{"formula": "bixbyite In2O3", "case": "O(i)-Si(In) pair, charge -1, C1 symmetry, local vibrational mode: the 3rd highest of 6 found about its light atoms, mainly a stretch of O-Si", "xc": "r2SCAN", "remark": "its lab check passed, but had no case like this; further local modes may be missing", "Δω_harm (²⁸Si→³⁰Si at defect Si) [cm⁻¹]": -9.5, "harmonic wavenumber shift Δν for ¹⁸O-for-¹⁶O substitution at one oxygen atom 1.65 Å from the defect's silicon [cm⁻¹]": -29.0}
{"formula": "a-In–Ga–Zn–O with cation ratio In:Ga:Zn = 4:2:3", "case": "In atom (bonded to 5 O; to 6 O without the defect; 2.40 Å from the defect) at an O vacancy (charge 0; the missing O was bonded to 1 In, 1 Ga and 2 Zn; nearest metals Ga at 1.5 Å, Zn at 1.7 Å, Zn at 2.1 Å, In at 2.4 Å and Zn at 3.4 Å)", "xc": "r2SCAN", "remark": "such values missed their lab check, which had only other elements; a learned potential made the glass", "C_Q (e²qQ/h) of ¹¹⁵In [MHz]": 268, "quadrupolar asymmetry parameter ηQ": 0.55}
{"formula": "adsorbed P atom on the Pt(111) surface", "case": "2.1 P atoms/nm², most stable site", "xc": "rev-vdW-DF2", "lowest of the three P normal-mode frequencies in a rigid host [cm⁻¹]": 256, "P vibrational frequency (second highest of three modes, frozen lattice) [cm⁻¹]": 260, "P vibrational frequency (highest of three modes, frozen lattice) [cm⁻¹]": 370}
{"formula": "wurtzite AlN", "sg": "P63mc", "case": "Ni on Al's site, charge -2, 1 unpaired electron, no free-carrier scattering, 1e20 defects/cm³, averaged over directions", "xc": "r2SCAN + T-matrix and Boltzmann transport", "remark": "this method missed its lab check on dopants that give free carriers; leaves out scattering by the defect's spin or reorientation", "lattice thermal conductivity at 300 K with defect scattering from the mass difference only [W/mK]": 220}
{"formula": "wurtzite BeO", "sg": "#186", "case": "B(O), charge -3", "xc": "HSE06", "B–Be interatomic distance (2 closest Be neighbours) [Å]": 1.68, "B–Be stretching force constant for the 2 nearest Be neighbors [eV/Å²]": 14.4, "boron–beryllium separation for the 3rd to 4th closest neighbouring beryllium atoms [Å]": 1.74, "B–Be stretching force constant for the 3rd to 4th nearest Be atoms [eV/Å²]": 11.0, "distance between B and its 5th closest Be neighbour [Å]": 1.77, "bond-stretching force constant k between B and its 5th closest Be atom [eV/Å²]": 7.9}
{"formula": "wurtzite GaN", "sg": "P63mc", "case": "Nb on Ga's site, charge 0, spin 1, about C3v symmetry", "xc": "r2SCAN on HSE06 geometries", "sum of Ga atomic spin populations [electrons]": 0.19, "sum of N atomic spin populations [electrons]": 0.34, "sum of Nb atomic spin populations [electrons]": 1.47}
{"formula": "indium zinc oxide (amorphous, 1 In per 1 Zn)", "case": "O atom (bonded to 1 In and 3 Zn; 2.46 Å from the defect) at an O vacancy holding two H (charge 0; as two H on metals; the missing O was bonded to 3 In and 1 Zn; nearest metals Zn at 1.9 Å, In at 2.1 Å, In at 2.2 Å, In at 2.8 Å and In at 3.0 Å)", "xc": "r2SCAN", "remark": "not checked against measurements; a learned potential made the glass; with the core hole its sign may differ", "initial-state O 1s core-level binding energy shift relative to the O average in the defect-free film [eV]": 0.64, "ΔEB(O 1s, initial state) with respect to the same site in the defect-free cell [eV]": -0.11}
{"formula": "RuSi", "sg": "Pm-3m", "case": "Nb on Si's site", "xc": "r2SCAN", "Bader charge on Nb [e]": 1.40, "Nb magnetic moment [μB]": 0, "relaxation volume [Å^3]": 7.8, "closest Nb-Ru contact [Å]": 2.59, "closest Nb-Si contact [Å]": 2.93}
{"formula": "indium gallium oxide (amorphous, 2 In per 1 Ga)", "case": "O atom (bonded to 4 In; 3.37 Å from the defect) at an O vacancy holding two H (charge +2; as one H on metal and a hydroxyl; the missing O was bonded to 2 In and 2 Ga; nearest metals Ga at 1.9 Å, In at 2.2 Å, In at 2.3 Å, Ga at 3.3 Å and Ga at 3.5 Å)", "xc": "r2SCAN", "remark": "such values missed their lab check; a learned potential made the glass; the sign means little, as η is near 1", "C_Q(¹⁷O) [MHz]": 1.60, "quadrupolar asymmetry parameter ηQ": 0.93}
{"formula": "diffusion of Bi along the Rh(111)–α-Al2O3(0001) coincidence boundary, Al2O3 being Al-terminated", "case": "matched at 3:1 surface cells, rotated by 30°, Al2O3 strained by -2.2% and -2.2%", "xc": "RPBE", "remark": "the same calculation in r2SCAN missed its lab check; an idealized interface; the cell's two interfaces act on each other across the thin layer", "Bi_Rh–V_Rh pair migration barrier along [-101] [eV]": 1.87, "Bi_Rh–V_Rh pair migration barrier along [1-21] [eV]": 1.87}
{"formula": "Gd-for-Hf substitution at the (110)-plane 180° ferroelectric domain wall in o-phase (Pca2_1) HfO2", "case": "with the tetragonal pattern reversed and the polar layers in register, charge -1, defect at (0, 0, 0) of the non-polar parent's cell, one defect per 73 Å² of wall", "xc": "LDA on r2SCAN+rVV10 geometries", "remark": "not checked against measurements; uncorrected for its images' field, which can attract the wall", "defect–domain-wall binding energy (positive = attractive) [eV]": 0.050, "absolute value of the defect energy difference between the two domains [eV]": 0.001}
{"formula": "HfZrO4", "sg": "#7", "case": "Y(Zr)-Al(Hf) pair, polar orthorhombic phase, Hf and Zr in alternate (001) planes, charge -1, spin 1/2, about C1 symmetry, nucleus: O with 1 Al at 1.98 Å, 1 Hf at 2.05 Å and 1 Zr at 2.21 Å, 2.47 Å from the atom with the most spin", "xc": "HSE06", "remark": "this charge is never the stable one", "oxygen-17 hyperfine interaction tensor eigenvalue closest to zero [MHz]": -5.18, "¹⁷O principal hyperfine coupling constant (middle by magnitude) [MHz]": -5.62, "principal component of A(¹⁷O) with the largest absolute value [MHz]": -59.4, "core spin-polarisation contribution to A_iso(¹⁷O) [MHz]": 15.1}